[r2SCAN+rVV10] one He atom on free-standing monolayer 1T-HfS2 with one S vacancy in the upper face, in its physisorption well on the upper side: total magnetization = 0.00 μ_B
[r2SCAN + Boltzmann transport with a constant relaxation time] cesium gold chloride (CsAuCl₃) [No. 221], r2SCAN structure (remark: this method missed its lab check on Hall coefficients for a constant mean free path; without dispersion, so weakly bound layers or chains may lie too far apart): ordinary Hall effect (OHE) coefficient at 295 K (weak field, negative for electrons) = 5.86 ×10⁻¹⁰ m³/C
[r2SCAN] amorphous In-Ga-Zn-O (In:Ga:Zn = 3:1:1), 98 O atoms, defect-free, quenched sample 3 (remark: not checked against measurements; a learned potential made the glass): mean initial-state O 1s core-level shift (CLS) of the 14 sites with 2 In and 1 Ga nearest neighbours, relative to the mean binding energy of all O sites = -0.04 eV, site-averaged initial-state O 1s core-electron binding energy (CEBE) shift in the 2 In + 1 Ga + 1 Zn coordination environment (9 sites, zero at the mean of all O) = 0.33 eV, mean initial-state O 1s core-level shift (CLS) of the 6 sites with 2 In and 2 Zn nearest neighbours, relative to the mean binding energy of all O sites = -0.13 eV, mean initial-state ΔE_B(O 1s) for the 11 sites with O–In coordination number 3 (zero at the mean of all O sites) = -0.25 eV, mean initial-state O 1s core-level shift (CLS) of the 6 sites with 3 In and 1 Ga nearest neighbours, relative to the mean binding energy of all O sites = 0.15 eV, mean initial-state O 1s core-level shift (CLS) of the 13 sites with 3 In and 1 Zn nearest neighbours, relative to the mean binding energy of all O sites = 0.04 eV
[PBE0-D3(BJ)] gaseous Al(N(CH3)2)2Cl: dipole moment μ = 2.15 D, highest occupied molecular orbital energy = -6.22 eV, theoretical HOMO-LUMO gap (E_LUMO − E_HOMO) = 5.77 eV, E_ZPE = 437.9 kJ mol⁻¹, absolute entropy at 298 K and standard pressure = 441 J/(mol K)
[transition-state theory on optB88-vdW//r2SCAN+rVV10] clean TiN(100), reaction SiH3(NSi2H6) → SiH2(NSi2H6)* + H*, 1.16 nm² cell, gas at 10 Pa (remark: r2SCAN+rVV10 missed its lab check on sticking probabilities; with estimated vibrations): Arrhenius E_a of the reaction from the adsorbed state at 250 °C = 0.94 eV, decadic logarithm of the rate coefficient in s⁻¹ for reaction out of the adsorbed state at 250 °C = 4.6, log10 k_r (reverse reaction, k_r in s⁻¹) at 250 °C = 9.3, log10 of the fraction of impinging molecules that react at 250 °C = -1.3
[vdW-DF2] acetylacetone (enol) adsorbed on bare β-Mo2N(001), coverage 0.69 per nm², intact (remark: the surface is metastable, as it has a lower form): shortest O(adsorbate)-Mo(surface) bond length = 2.14 Å
[r2SCAN] rhenium [No. 194], vacancy-mediated migration of nickel, on Re's site, paired with a vacancy of Re (remark: this method missed its lab check on differences between solutes): Q with thermal equilibrium vacancies = 5.09 eV, extrinsic diffusion activation energy (fixed vacancy concentration) = 1.84 eV
[rev-vdW-DF2] the reaction Ta(CH3O)3N* → Ta(CH3O)2N* + CH3O* on N-terminated ε-TaN(10-11): breaking Ta-O bond distance at the TS = 2.79 Å, imaginary frequency of the transition state (magnitude, rigid slab) = 89 cm-1, q_ads(TS), net Bader charge = -0.93 e, ZPE difference between transition state and initial state = -0.03 eV
[ωB97M-V//ωB97X-D3(BJ)] gaseous RhCp(py), name: (cyclopentadienyl)(pyridine)rhodium (remark: not checked against measurements; spin-contaminated; lacks the spin-orbit correction): vertical photodetachment energy of the anion in its rearranged form = 1.78 eV
[r2SCAN-D4//ωB97X-D3(BJ)] the gas-phase dissociation Ga(vinyl)3 → Ga(vinyl)2 + C2H3 (remark: not checked against measurements): BDE(0 K) = 3.38 eV
[r2SCAN with semicore states] amorphous In-Ga-Zn-O (In:Ga:Zn = 1:3:6), Zn atom (bonded to 4 O at 1.94 to 1.99 Å), defect-free, quenched sample 1 (remark: such values missed their lab check; a learned potential made the glass; the sign means little, as η is near 1): electric quadrupole interaction constant C_Q(⁶⁷Zn) = -15.3 MHz
[PBEsol] Ru located at the Σ7 (321)[-111] symmetrical tilt grain boundary in body-centred cubic Mo, one solute atom per 0.93 nm² (remark: the same calculation in r2SCAN missed its lab check): segregation energy at the preferred site with respect to the substitutional position in bulk Mo (negative = exothermic) = -0.93 eV
[r2SCAN+rVV10] atomic Cl adsorbed on hydroxylated bixbyite In2O3(111), with 3.4 bridging OH per nm², coverage 0.56 per nm² (remark: not checked against measurements; a self-trapped state could be lower; the gap nearly closes, so it's sensitive to the cell and method): adsorbate binding energy E_b (more negative = stronger binding) = -1.56 eV, E_ads (vs. ½ Cl₂) = -0.25 eV
[r2SCAN + Landauer transport] Cl at the Σ5 [001] symmetric tilt grain boundary with (310) boundary plane in fcc Cu, substituting for Cu, 2.47 solute atoms per nm² (remark: this method missed its lab check on pure metals' clean boundaries): impurity-induced excess boundary resistance (resistance × area) = 0.382 fΩ m², specific resistance (resistance × area) = 0.536 fΩ m², mean electron reflectance = 38.0 %, Landauer conductance per unit cross-sectional area = 0.7096 ×10¹⁵ S/m²
[one-shot HSE06 on r2SCAN+rVV10 orbitals and geometries] freestanding (100)-oriented film of θ-phase Al₂O₃ (C2/m, 6 cation layers thick), indexed on a 11.8 × 2.9 × 5.6 Å cell, 2×1 cell, with 2 × (O replaced by NH) on each face per 33 Å² cell (remark: this method missed its lab check; sensitive to the arrangement of H; the k-mesh can miss a band edge): mean bulk-based ionization potential (IP) of the top and bottom surfaces = 6.65 eV
[PBE0-D3(BJ)//ωB97X-D3(BJ)] gas-phase ion-pair formation e⁻ + NHMe → CH2=NH⁺ + H⁻ + e⁻, parent molecule: methylaminyl radical (remark: not checked against measurements): E_th (thermochemical, 0 K) = 10.57 eV